Simulation summary

| Formula | Symmetry | System | Method | Remark | Result |
|---|---|---|---|---|---|
| TlI (thallium iodide) | - | nanosheet, strained +1.5% along both in-plane axes | SCAN | - | calculated smallest direct gap 3.129 eV |
| ordered Si0.5Ge0.5 | No. 156 | +2% [0001] uniaxial strain | PET-OMAD-S (machine-learned potential) | - | volume 21.5 Å³ per atom |
| TaNbMo4P6 (tantalum niobium molybdenum phosphide) | No. 8 | - | PBE | doubtful: it includes the strain energy of another functional's geometry | formation energy -0.76 eV per atom |
| PbMnI4 (lead manganese iodide) | No. 166 | keeping the PbCdI4 lattice | PBE+D3(BJ) | - | bulk modulus 12 GPa |
| Br2Cl3F3 | No. 8 | under biaxial strain of +2.25% in the (001) plane | HSE06@PBE | - | calculated smallest direct gap 3.160 eV |
| BaLaLiO6Te | No. 216 | pressure: 4 GPa | PBE | doubtful | hole mass (harmonic mean over directions) 1.236 m_e |
| N8Si3Zr3 | No. 174 | keeping the Ge3Si3N8 lattice | PBE | - | mean distance to the nearest neighbour 1.786 Å; mean distance from the Zr site to its 4 nearest neighbours 2.033 Å |
| CoNi2WO6 (cobalt nickel tungsten oxide) | No. 146 | pressure: 4 GPa | PET-OMat-S (machine-learned potential) | - | volume 10.5 Å³ per atom |